AlN, O_{N}–O_{N} center, charge +1, spin 1/2, about Cs symmetry, nucleus: Al with 4 N at 1.88 to 1.90 Å, 5.3 Å from the atom with the most spin; HSE06 hybrid DFT (remark: this charge is never the stable one; the isotropic part lacks core polarization); aluminum-27 A-tensor principal value closest to zero: 39.4 MHz; ²⁷Al principal hyperfine constant A_ii (middle in magnitude): 39.6 MHz; largest-magnitude principal component of A(²⁷Al): 45.7 MHz
theta-Al₂O₃, Mg_{Al}–Si_{Al} center, charge -1, spin 1/2, on the Al site with 4 O at a mean 1.77 Å and the Al site with 6 O at a mean 1.93 Å, about C1 symmetry, nucleus: Al with 6 O at 1.86 to 2.00 Å, 3.27 Å from the atom with the most spin; HSE06 hybrid DFT (remark: this charge is never the stable one; the isotropic part lacks core polarization); aluminum-27 A-tensor principal value closest to zero: 45.7 MHz; ²⁷Al principal hyperfine constant A_ii (middle in magnitude): 45.7 MHz; largest-magnitude principal component of A(²⁷Al): 52.3 MHz